First-principles data

## orthorhombic Mg3 Rh1 Sn2 [Immm]
r2SCAN meta-GGA results
bare conduction-electron plasma energy E_p: 5.33 eV
minimum unscreened plasma energy over polarizations: 3.35 eV
lowest plasmon frequency: 13.52 eV
−Re(ε)/Im(ε) at a wavelength of 633 nm: 0.16
solar absorptance of an opaque sample: 40 %
light transmittance τ_v of a 10 nm layer: 33 %

## rhombohedral Ac1 K4 O8 Pm3 [R-3m]
r2SCAN meta-GGA results
formation energy per atom: -2.8 eV atom⁻¹